Calculated properties

Calculations on a defect pair of titanium at the aluminum position and hafnium at the aluminum position in wurtzite aluminum nitride (P63mc) (charge 0, spin 1, about C1 symmetry, nucleus: N with 2 Al at 1.82 to 1.85 Å, 1 Hf at 2.02 Å and 1 Ti at 2.02 Å, 2.02 Å from the atom with the most spin) with DD-PBE0 on HSE06 geometries (remark: the sign means little, as η is near 1) yield an e²Qq/h (¹⁴N) of 0.64 MHz.